Computed values

* α-cristobalite SiO2(101) with 4.9 single silanols per nm², reaction O-WF5* + BEt3 → O-WEtF4* + BEt2F (ligand swap with a co-reactant; following O-H* + WF6 → O-WF5* + HF; the grafted W is bonded to one O of the surface), 1.63 nm² cell: HSE06-D3(BJ)//r²SCAN+rVV10 (remark: not checked against measurements) activation energy from the adsorbed state 1.44 eV, ETS relative to separated reactants 0.85 eV, reverse reaction barrier relative to the adsorbed product state 1.22 eV, overall barrier height, largest energy difference between any state and a later, higher one, counting desorption 1.44 eV
* the gas-phase reaction Zr(MeCp)2Me(OMe) + NH3 → Zr(MeCp)2Me(NH2) + MeOH: PBE0-D3(BJ)//ωB97M-V (remark: not checked against measurements; the saddle lies below the separated products; the barrier from the reactants' complex may be much higher) single-step enthalpy of the transition state relative to separated reactants at 298 K 60.6 kJ mol⁻¹
* amorphous In-Ga-O with In:Ga = 1:1, In atom (bonded to 6 O; 3.45 Å from the defect) at interstitial H (charge +1; as a hydroxyl; nearest metals In at 2.6 Å, Ga at 2.8 Å, In at 2.8 Å, Ga at 3.0 Å and Ga at 3.0 Å): r2SCAN (remark: not checked against measurements; a learned potential made the glass; without the cell's charged background, about 0.2 eV higher per unit of positive charge; with the core hole its sign may differ) In 1s XPS binding energy shift (initial-state approximation) referenced to the mean of all In sites in the defect-free film -0.27 eV, initial-state In 1s core-level binding energy shift relative to the same atom in the defect-free structure 0.15 eV
* elementary step CH3NC* + O* → CH2NC* + OH* on Cu(111): r²SCAN+rVV10//rev-vdW-DF2 (remark: the same calculation in rev-vdW-DF2 missed its lab check) barrier height from the separately adsorbed reactants 0.59 eV
* Si3N4, recoiling Si atom, β-Si3N4 structure, bonded to 4 N, 182-atom cell at 0 K, kicked along [-0.11 -0.13 0.24 1], 23° from pointing at a bonded neighbour, on a line that passes 0.7 Å from the N atom 1.6 Å ahead: r²SCAN molecular dynamics maximum displacement of the primary knock-on atom after a recoil of 42.8 eV 2.30 Å, maximum displacement of the primary knock-on atom after a recoil of 51.4 eV 2.53 Å, maximum displacement of the primary knock-on atom after a recoil of 56.3 eV 2.64 Å, maximum displacement of the primary knock-on atom after a recoil of 61.6 eV 2.74 Å
* W (Pm-3n), point defect Al_W, lowest-energy inequivalent site: optB86b-vdW on r²SCAN geometries (remark: not checked against measurements) solution energy of Al relative to bulk Al 0.15 eV
* gas-phase dissociative ionization e⁻ + InMe2(hfac) → InMe2 + hfac⁺ (rearranged) + 2 e⁻, hfac: hexafluoroacetylacetonato: r²SCAN-D4//ωB97X-D3(BJ) (remark: not checked against measurements) thermochemical threshold Eth(0 K) 14.44 eV
* NiAl (Pm-3m), vacancy-mediated migration of Li, on the Al sublattice, in a pair with one Al vacancy: r2SCAN net atomic charge of Li from Bader analysis, lowest-energy state 0.84 e, Li magnetic moment in the lowest-energy configuration 0.0 μB, defect-induced volume change upon relaxation, lowest-energy state -7.5 Å³, shortest Li–Ni interatomic distance in the most stable configuration 2.51 Å, shortest Li–Al interatomic distance in the most stable configuration 2.76 Å
* gaseous Y(tBu)Cl2⁺, doublet, cation of: (tert-butyl)dichloroyttrium: ωB97X-D3(BJ) yttrium–carbon distance (centre to ligand) 2.497 Å, yttrium–chlorine distance (centre to ligand) 2.385 Å, smallest C–Y–Cl valence angle 108 degrees, largest carbon–yttrium–chlorine bond angle 120 degrees, ∠Cl–Y–Cl 124 degrees
* beta-Ga2O3 (C2/m), point defect Te_O, O sublattice position coordinated by 3 Ga atoms, mean separation 1.91 Å, total spin magnetization 0 μB (charge state +4), 1 μB (charge state +3): HSE06 (remark: the same atoms are lower as another defect; a lower electronic state was found; one charge is never the lowest (negative U); one vibration describes it poorly; from an extrapolated curve; such barriers missed their lab check, and real ones can be far lower) ΔEb for electron capture, q = +4 (classical, from potential energy curves along the configuration coordinate) 0.03 eV, Marcus barrier for electron capture in charge state +4 0.02 eV
* InGaZnO4 in the amorphous state, O atom (bonded to 2 In and 1 Ga at 1.93 to 2.19 Å), pristine, quenched model 4: HSE06 on r²SCAN geometries (remark: such values missed their lab check; a learned potential made the glass) ¹⁷O quadrupole coupling C_Q (eQV_zz/h) 4.40 MHz
* gaseous GaCl(OH)2, name: chlorodihydroxogallium: binary-encounter-Bethe (BEB) theory on Hartree-Fock orbitals with an ωB97M-V threshold (remark: not checked against measurements) total electron ionization cross section at 12 eV 0.00726 Å², total electron ionization cross section at 15 eV 0.600 Å², total electron ionization cross section at 20 eV 2.40 Å², total electron ionization cross section at 30 eV 5.16 Å², total electron ionization cross section at 50 eV 7.75 Å², total electron ionization cross section at 70 eV 8.59 Å²
* Si-terminated tetragonal WSi2(112) with subsurface interstitial O, 8 O adatoms per cell (9.7 nm⁻²), the most weakly bound one moved to its preferred site between 2.15 and 4.3 Å deep while the rest remain adsorbed: BEEF-vdW on rescaled rev-vdW-DF2 geometries (remark: the same calculation in rev-vdW-DF2 missed its lab check on pure metals; the layer reconstructs the surface, and other reconstructions may be lower) energy referenced to oxygen adsorbed on the surface 4.52 eV
* a-InGaZnO (In:Ga:Zn = 1:1:2), O atom (bonded to 1 In, 1 Ga and 1 Zn; 3.41 Å from the defect) at an O vacancy (charge 0; the missing O was bonded to 1 In and 2 Zn; nearest metals In at 1.8 Å, Zn at 1.8 Å, Zn at 2.2 Å, Zn at 2.8 Å and In at 3.4 Å): LAK on r²SCAN geometries (remark: such values missed their lab check; a learned potential made the glass) ¹⁷O quadrupole coupling C_Q (eQV_zz/h) 3.34 MHz
* Ti(NH2)F* + H* → Ti(NH2)* + HF* on TiN(100) (N/Ti termination): harmonic transition-state theory on optB88-vdW//rev-vdW-DF2 (remark: the same calculation in rev-vdW-DF2 missed its lab check on barriers; freeing the products takes more than this barrier; a much lower path may exist; a reactant or product has no intact minimum) log10 of the forward rate constant in s⁻¹ at 200 °C, per site at unit coverages -16.1, log10 of the forward rate constant in s⁻¹ at 300 °C, per site at unit coverages -11.0, log10 of the forward rate constant in s⁻¹ at 400 °C, per site at unit coverages -7.4
* decomposition of surface-bound SiH2OH to SiHOH* and H* on Ru/Si-terminated CsCl-type RuSi (110): RPBE//rev-vdW-DF2 (remark: not checked against measurements) ΔE_rxn (species adsorbed separately) 0.27 eV
* WF6 adsorbed on bare rutile SnO2(110), coverage 0.78 per nm², intact: r²SCAN+rVV10 (remark: not checked against measurements; partly dissociated, with a bond stretched by over 18%; depends on the slab's thickness) adsorption energy (negative if bound) -1.67 eV
* gas-phase dissociative ionization e⁻ + SeH(NMe2) → Se(NMe2) + H⁺ + 2 e⁻: PBE0-D3(BJ)//ωB97X-D3(BJ) (remark: not checked against measurements) thermochemical threshold Eth(0 K) 16.24 eV
* gaseous MoBr(CO)3⁻, singlet, anion of: bromotricarbonylmolybdenum: ωB97X-D3(BJ) Mo partial atomic charge (Hirshfeld) 0.25 e, Br partial atomic charge (Hirshfeld) -0.40 e, q_Hirshfeld per CO ligand -0.28 e
* isolated neutral H–Hg diatomic system, state: lowest found, energy reference: free atoms: scalar-relativistic Hartree-Fock (remark: not checked against measurements) interaction energy at a separation of 1.3 Å 1.721 eV, interaction energy at a separation of 1.4 Å 0.752 eV, interaction energy at a separation of 1.5 Å 0.197 eV, interaction energy at a separation of 1.6 Å -0.090 eV
* the reaction SiBr3Cl* → SiBr3* + Cl* on Si-terminated TaSi2(10-12): rev-vdW-DF2 (remark: this method missed its lab check; only an estimate, as no saddle converged) forward barrier Ea,fwd, referenced to the adsorbed reactant 0.65 eV, transition-state energy relative to the gas-phase reactant 0.14 eV
* wurtzite GaN with Er on 4.17% of the cation sites, stress-free, one quasi-random Ga46Er2N48 cell, uniform polarization reversal through the layered hexagonal structure: r²SCAN+rVV10 (remark: this method missed its lab check; real films switch at far lower fields) Ec,int from the path's maximum slope, forward direction 38.8 MV/cm, intrinsic coercive field from max. dE/dP along the path, backward switching 38.8 MV/cm
* gas-phase dissociation GeMe3I⁻ (in loosely held pieces) → GeMe2I⁻ + CH3: ωB97M-V//ωB97X-D3(BJ) (remark: not checked against measurements) dissociation energy at 0 K 1.26 eV
* WN (Pm-3m), point defect Li_i: RPBE on r²SCAN geometries (remark: not checked against measurements) solution energy of Li relative to bulk Li -1.55 eV